Calculated properties

[HSE06 on r2SCAN geometries] amorphous In-Ga oxide (In:Ga = 3:1), In atom (bonded to 5 O; 2.85 Å from the defect) at an O vacancy (charge +2; the missing O was bonded to 3 In; nearest metals In at 2.5 Å, In at 2.6 Å, In at 2.9 Å, Ga at 3.1 Å and In at 3.2 Å) (remark: such values missed their lab check, which had only other elements; a learned potential made the glass; includes a lasting rearrangement of the glass): C_Q(¹¹⁵In) = 266 MHz
[HSE06 on r2SCAN geometries] amorphous indium gallium zinc oxide with an atomic ratio of In:Ga:Zn = 3:2:1, In atom (bonded to 6 O and 1 H; to 6 O without the defect; 2.43 Å from the defect) at an O vacancy holding two H (charge 0; as two H on metals; the missing O was bonded to 2 In and 1 Ga; nearest metals Ga at 2.0 Å, In at 2.0 Å, In at 2.2 Å, Ga at 3.2 Å and Ga at 3.4 Å) (remark: such values missed their lab check, which had only other elements; a learned potential made the glass): C_Q(¹¹⁵In) = -289 MHz
[LAK on r2SCAN geometries] amorphous InGaO_x (In/Ga = 2/1), In atom (bonded to 5 O and 1 H; to 6 O without the defect; 2.07 Å from the defect) at an O vacancy holding one H (charge -1; as H on metal; the missing O was bonded to 4 In; nearest metals In at 2.1 Å, In at 2.2 Å, In at 2.3 Å, In at 2.4 Å and Ga at 2.7 Å) (remark: such values missed their lab check, which had only other elements; a learned potential made the glass; it may ionize in a larger cell; metals trap two of the electrons, and in HSE06 such forms are almost never as stable as charge +1; the sign means little, as η is near 1): C_Q(¹¹⁵In) = 251 MHz
[LAK on r2SCAN geometries] amorphous InZnO_x (In/Zn = 5/1), In atom (with a share of the trapped electrons; neighbours O at 2.19, 2.21, 2.22, 2.49 and 2.55 Å; nearest metal In at 2.81 Å; 3.54 Å from the defect) at interstitial H (charge -1; as a hydroxyl; nearest metals Zn at 2.4 Å, In at 2.6 Å, In at 2.9 Å, In at 3.0 Å and In at 3.0 Å) (remark: such values missed their lab check, which had only other elements; a learned potential made the glass; the structure isn't a minimum in HSE06; it may ionize in a larger cell; metals trap two of the electrons, and in HSE06 such forms are almost never as stable as charge +1; includes a lasting rearrangement of the glass): C_Q(¹¹⁵In) = -304 MHz, EFG asymmetry parameter η = 0.42
[r2SCAN meta-GGA] amorphous indium gallium zinc oxide with an atomic ratio of In:Ga:Zn = 2:3:1, In atom (bonded to 6 O at 2.03 to 2.26 Å), defect-free, quenched sample 5 (remark: such values missed their lab check, which had only other elements; a learned potential made the glass): C_Q(¹¹⁵In) = -220 MHz, EFG asymmetry parameter η = 0.81